First-principles data

LDA predicts that the (11-20) facet of Si3C [No. 160] (8.2 Å thick film) has a density of states within about 0.2 eV of the Fermi level of 0.294 states/eV per atom.
WC predicts that CoNi3 [No. 194] has a density of states within about 0.2 eV of the Fermi level of 1.512 states/eV per atom, a spin polarisation near the Fermi level of -78.35 % and a largest spin moment on one atom of 1.769 μB. As measured, CoNi3 (Fm-3m) has an ordered moment of 1.9 μB (for Co, neutron diffraction).
BLYP predicts that the (100) surface of C54 TiGe2 [Fddd] (3.7 Å film) has a density of states within about 0.2 eV of the Fermi level of 0.655 states/eV per atom.
PBEsol predicts that the (100) facet of Ti3Ta2NbC6 [No. 12] (4.7 Å thick film) has a density of states within about 0.2 eV of the Fermi level of 0.489 states/eV per atom.
LDA gives the (100) surface of YPt2Si2 [P4/nmm] (8.4 Å film) (remark: doubtful) a density of states within about 0.2 eV of the Fermi level of 0.354 states/eV per atom.
r2SCAN predicts that the (001) facet of WMo6 [No. 12] (15.7 Å thick film) has a density of states within about 0.2 eV of the Fermi level of 0.732 states/eV per atom.
PBE gives the (001) surface of WMo2 [Fmmm] (19.9 Å film) a density of states within about 0.2 eV of the Fermi level of 0.713 states/eV per atom.
PBE gives a slab cut parallel to the (100) plane of Hf4PtCd (~12 Å thick ({001} of the parent tetragonal lattice), outermost Hf replaced by Ta) a density of states within about 0.2 eV of the Fermi level of 1.210 states/eV per atom.
PBE predicts that the (0001) surface of hcp Pb [P63/mmc] (14.6 Å film) has a density of states within about 0.2 eV of the Fermi level of 0.687 states/eV per atom.
PBE predicts that LaFeSi [No. 129] has a density of states within about 0.2 eV of the Fermi level of 0.889 states/eV per atom.
PBEsol gives the (100) surface of Ni2CuSn [Ama2] (6.4 Å film) a density of states within about 0.2 eV of the Fermi level of 0.642 states/eV per atom.
optB88-vdW predicts that a slab cut parallel to the (001) plane of HfNi (thickness ≈ 8 Å, Ti substituted for the outermost Hf) has a density of states within about 0.2 eV of the Fermi level of 1.072 states/eV per atom.